We ran DFT (PBEsol) on a neutral calcium antisite on the aluminum site (CaAl) (5-fold site) in Al3Ca2MgZn4 (space group P-4m2) (30-atom cell) and found that its mean density of states in a window of roughly ±0.4 eV centred on E_F is 0.447 states/eV per atom.
When a neutral antimony vacancy defect (VSb) (4-fold site) in PdRh4Sb3Sr2 (space group P-4m2) (30-atom cell) is calculated with N12, the mean density of states in a window of roughly ±0.4 eV centred on E_F is 0.693 states/eV per atom.
When Mn substituting for Sn in RuSn2 (space group I4/mcm) (1 in 16) is calculated with DFT (PBEsol), the mean density of states in a window of roughly ±0.4 eV centred on E_F is 0.664 states/eV per atom, the spin polarization near E_F is 3.56 %, the total spin magnetic moment of the cell is 3.384 μ_B and the highest spin magnetic moment among all atomic sites is 3.704 μ_B.
We ran r2SCAN meta-GGA on a neutral Fe-on-Hf antisite (next to 12 Fe, 3 Hf and 1 Zr) in Hf2ZrTaFe8 (space group P3m1) (36-atom cell) and found that its mean density of states in a window of roughly ±0.4 eV centred on E_F is 0.577 states/eV per atom, its spin polarization near E_F is 5.32 %, its total spin magnetic moment of the cell is 50.32 μ_B and its highest spin magnetic moment among all atomic sites is 3.104 μ_B.
When BiLaTeY (space group R3m) is calculated with HSE06 hybrid DFT, the mean density of states in a window of roughly ±0.4 eV centred on E_F is 0.363 states/eV per atom.
When beryllium substituting for cobalt (BeCo) in Co2Si2Zr (space group I4/mmm) (1 in 10) is calculated with TM, the mean density of states in a window of roughly ±0.4 eV centred on E_F is 0.544 states/eV per atom.
We ran HSE06 hybrid DFT on arsenic substituting for sulfur (AsS) in Br5Cs2SW (space group I4mm) (1 in 4) and found that its mean density of states in a window of roughly ±0.4 eV centred on E_F is 0.229 states/eV per atom.
We ran mBEEF on a neutral aluminum vacancy defect (VAl) in AlHfMn4 (space group F-43m) (24-atom cell) and found that its mean density of states in a window of roughly ±0.4 eV centred on E_F is 1.057 states/eV per atom and its spin polarization near E_F is 14.05 %.
When a neutral cobalt vacancy defect (VCo) (site 3 of 4) in Co8MoNbTa2 (space group P3m1) (36-atom cell) is calculated with DFT (PBEsol), the mean density of states in a window of roughly ±0.4 eV centred on E_F is 1.480 states/eV per atom, the spin polarization near E_F is -6.81 % and the highest spin magnetic moment among all atomic sites is 0.782 μ_B.
When a neutral scandium vacancy defect (VSc) in NOSc2 (space group R-3m) (28-atom cell) is calculated with HSE06 hybrid DFT, the mean density of states in a window of roughly ±0.4 eV centred on E_F is 0.191 states/eV per atom.
We ran DFT-LDA on chlorine substituting for tellurium (ClTe) (site 2 of 2) in scandium monotelluride (space group P6_3/mmc) (1 in 16) and found that its mean density of states in a window of roughly ±0.4 eV centred on E_F is 0.667 states/eV per atom.
We ran r2SCAN-L on Y3ScO (space group Pm-3m) and found that its mean density of states in a window of roughly ±0.4 eV centred on E_F is 1.240 states/eV per atom.
We ran HSE06 hybrid DFT on a neutral palladium vacancy defect (VPd) (site 2 of 2) in CaIn6Pd6 (space group C2/m) (26-atom cell) and found that its mean density of states in a window of roughly ±0.4 eV centred on E_F is 0.394 states/eV per atom.
We ran r2SCAN+SOC on Mg7In (space group Fm-3m) (remark: doubtful) and found that its mean density of states in a window of roughly ±0.4 eV centred on E_F is 0.375 states/eV per atom.
When a neutral In vacancy in BaAuZnIn (space group R3m) (32-atom cell) is calculated with DFT (PBEsol), the mean density of states in a window of roughly ±0.4 eV centred on E_F is 0.648 states/eV per atom.
When platinum substituting for copper (PtCu) (next to 4 Ag, 4 Ni and 4 Sn) in Ag7Cu2Ni3Sn4 (space group Pm) (1 in 4) is calculated with r2SCAN meta-GGA, the mean density of states in a window of roughly ±0.4 eV centred on E_F is 0.406 states/eV per atom.
When Pt9Zn2Sn (space group P4/mmm) is calculated with HSE06 hybrid DFT, the mean density of states in a window of roughly ±0.4 eV centred on E_F is 0.541 states/eV per atom.
When In2Mg5Zn (space group C2/m) is calculated with SCAN+rVV10, the mean density of states in a window of roughly ±0.4 eV centred on E_F is 0.360 states/eV per atom.
When Pd7AuAl8 (space group Cm) is calculated with DFT (PBEsol), the mean density of states in a window of roughly ±0.4 eV centred on E_F is 0.374 states/eV per atom.
We ran HSE12s on Nb5Se4 (space group I4/m) and found that its mean density of states in a window of roughly ±0.4 eV centred on E_F is 0.408 states/eV per atom.
When Al2NiPb2Pd (space group P-4m2) is calculated with DFT-LDA, the mean density of states in a window of roughly ±0.4 eV centred on E_F is 0.344 states/eV per atom.
When Y8As3Te4S (space group R-3m) is calculated with r2SCAN meta-GGA, the mean density of states in a window of roughly ±0.4 eV centred on E_F is 0.365 states/eV per atom.
When a neutral Y vacancy in Y3O (space group P6322) (24-atom cell) is calculated with r2SCAN+SOC, the mean density of states in a window of roughly ±0.4 eV centred on E_F is 1.084 states/eV per atom.
We ran HSE06 hybrid DFT on AuSbSe3Sr (space group P2_1/m) and found that its mean density of states in a window of roughly ±0.4 eV centred on E_F is 0.066 states/eV per atom.
We ran r2SCAN meta-GGA on indium substituting for tantalum (InTa) in L12 Rh3Ta (1 in 8) and found that its mean density of states in a window of roughly ±0.4 eV centred on E_F is 0.625 states/eV per atom.
We ran LAK on B2CV5 (space group I4/mcm) and found that its mean density of states in a window of roughly ±0.4 eV centred on E_F is 0.427 states/eV per atom.
When BaCa2O12Sr3Tc2 (space group P-4) is calculated with HSE06 hybrid DFT (remark: doubtful: the run may have ended in a false, metastable or unconverged electronic or spin state), the mean density of states in a window of roughly ±0.4 eV centred on E_F is 0.346 states/eV per atom.
We ran DFT-LDA on a neutral Ir vacancy in ZrIrIn5 (space group P4/mmm) (28-atom cell) and found that its mean density of states in a window of roughly ±0.4 eV centred on E_F is 0.469 states/eV per atom.
We ran HSE06 hybrid DFT on a neutral zinc vacancy defect (VZn) in Pd2Pt9Zn (space group P4/mmm) (48-atom cell) and found that its mean density of states in a window of roughly ±0.4 eV centred on E_F is 0.893 states/eV per atom.
We ran r2SCAN meta-GGA on Hf2O11Sr4Ti2 (space group Pm) and found that its mean density of states in a window of roughly ±0.4 eV centred on E_F is 0.224 states/eV per atom and its ΔH_mix relative to Sr4Ti4O11 (Pmm2) and Sr4Hf4O11 (Pmm2) is 17.87 meV per atom.
We ran AM05 on cobalt substituting for palladium (CoPd) in Au3Pd (space group P6_3/mmc) (1 in 6) and found that its mean density of states in a window of roughly ±0.4 eV centred on E_F is 0.547 states/eV per atom, its spin polarization near E_F is -34.18 %, its total spin magnetic moment of the cell is 2.048 μ_B and its highest spin magnetic moment among all atomic sites is 1.931 μ_B.
We ran HSE06 hybrid DFT on mercury substituting for indium (HgIn) in α′-Ag3In (space group Pm-3m) (1 in 8) (remark: doubtful) and found that its mean density of states in a window of roughly ±0.4 eV centred on E_F is 0.274 states/eV per atom.